compound, system, theory, remark, result
gaseous MoCp, name: (cyclopentadienyl)molybdenum, B2GP-PLYP-D3(BJ)//ωB97X-D3(BJ), this method's mean absolute error is over its lab check's limit, adiabatic ionisation potential (AIP) 5.63 eV
gaseous GaH2Cl, name: chlorodihydridogallium, PBE0-D3(BJ)//ωB97X-D3(BJ), not checked against measurements, adiabatic ionisation potential (AIP) 10.50 eV; EA_v 0.28 eV; adiabatic electron affinity (EA_a) 0.76 eV; vertical detachment energy of the anion 1.70 eV
gaseous GeCl4(py), name: tetrachloro(pyridine)germanium, B2GP-PLYP-D3(BJ)//ωB97X-D3(BJ), not checked against measurements; DFT may falsely share the charge between the ion's pieces, first adiabatic ionization energy (cation fragmented but still loosely held together) 8.94 eV
gaseous Cr(CO)6, name: hexacarbonylchromium, PBE0-D3(BJ)//ωB97X-D3(BJ), the double hybrid and the other functionals disagree, adiabatic ionisation potential (AIP) 8.28 eV
gaseous LaH, name: lanthanum monohydride, ωB97M-V//ωB97X-D3(BJ), not checked against measurements; spin-contaminated, adiabatic ionisation potential (AIP) 5.48 eV; EA_v 0.56 eV; adiabatic electron affinity (EA_a) 0.60 eV; vertical detachment energy of the anion 0.67 eV
gaseous CoCl2(NMe3), name: dichloro(trimethylamine)cobalt, r2SCAN-D4//ωB97X-D3(BJ), not checked against measurements; a ground state's spin is unsure, first adiabatic ionization energy (cation fragmented but still loosely held together) 8.61 eV
gaseous Zr(OMe)3(NH3), name: amminetrimethoxozirconium, ωB97M-V//ωB97X-D3(BJ), not checked against measurements, adiabatic ionisation potential (AIP) 4.29 eV
gaseous AsHBr2, name: dibromoarsine, B2GP-PLYP-D3(BJ)//ωB97X-D3(BJ), not checked against measurements, adiabatic ionisation potential (AIP) 9.60 eV; EA_v 0.35 eV; adiabatic electron affinity (EA_a) 1.90 eV; vertical detachment energy of the anion 3.75 eV
gaseous SeO3, name: selenium trioxide, CCSD(T)//ωB97X-D3(BJ), not checked against measurements, adiabatic ionisation potential (AIP) 12.52 eV; EA_v 1.49 eV; vertical detachment energy of the anion 3.98 eV
gaseous InMe(NC4H8), name: methyl(pyrrolidino)indium, ωB97M-V//ωB97X-D3(BJ), not checked against measurements, adiabatic ionisation potential (AIP) 6.01 eV
gaseous CH2NHMe, name: methylaminomethyl radical, CCSD(T)//ωB97X-D3(BJ), -, adiabatic ionisation potential (AIP) 5.77 eV
gaseous BiMe2, name: dimethylbismuth, PBE0-D3(BJ)//ωB97X-D3(BJ), -, adiabatic ionisation potential (AIP) 7.16 eV
gaseous Si2H6, name: disilane, r2SCAN-D4//ωB97X-D3(BJ), -, adiabatic ionisation potential (AIP) 9.43 eV
gaseous Sn(CH2Ph)Cl2, name: (benzyl)dichlorotin, ωB97M-V//ωB97X-D3(BJ), not checked against measurements, adiabatic ionisation potential (AIP) 7.49 eV
gaseous RhOBr, name: bromooxorhodium, CCSD(T)//ωB97X-D3(BJ), not checked against measurements; a ground state's spin is unsure, adiabatic ionisation potential (AIP) 9.76 eV
gaseous Fe(CO)2(NCMe), name: (acetonitrile)dicarbonyliron, ωB97M-V//ωB97X-D3(BJ), not checked against measurements; a ground state's spin is unsure, adiabatic ionisation potential (AIP) 5.52 eV
gaseous C3F3, name: trifluoropropargyl radical, CCSD(T)//ωB97X-D3(BJ), -, adiabatic ionisation potential (AIP) 8.13 eV; adiabatic electron affinity (EA_a) 2.13 eV
gaseous CF4, name: carbon tetrafluoride, B2GP-PLYP-D3(BJ)//ωB97X-D3(BJ), not checked against measurements, first adiabatic ionization energy (cation fragmented but still loosely held together) 14.34 eV
gaseous AsMe, name: methylarsenic, CCSD(T)//ωB97X-D3(BJ), -, adiabatic ionisation potential (AIP) 8.62 eV
gaseous TiOF2, name: difluorooxotitanium, ωB97M-V//ωB97X-D3(BJ), not checked against measurements, adiabatic ionisation potential (AIP) 11.48 eV; EA_v 1.60 eV; adiabatic electron affinity (EA_a) 1.92 eV; vertical detachment energy of the anion 2.27 eV
gaseous GeCl3Br, name: bromotrichlorogermane, CCSD(T)//ωB97X-D3(BJ), not checked against measurements, adiabatic ionisation potential (AIP) 10.93 eV; EA_v 0.76 eV; adiabatic electron affinity (EA_a) 1.92 eV; vertical detachment energy of the anion 3.42 eV
gaseous GeCl2(Me-amd), "name: dichloro(N,N'-dimethylacetamidinato)germanium", ωB97M-V//ωB97X-D3(BJ), not checked against measurements, adiabatic ionisation potential (AIP) 5.82 eV
gaseous GeH2I2, name: diiodogermane, B2GP-PLYP-D3(BJ)//ωB97X-D3(BJ), not checked against measurements, IP_ad (cation rearranges during geometry optimization) 9.10 eV; adiabatic electron affinity (EA_a) 1.50 eV
gaseous Si(SiMe3)F3, name: trifluoro(trimethylsilyl)silane, r2SCAN-D4//ωB97X-D3(BJ), -, adiabatic ionisation potential (AIP) 9.10 eV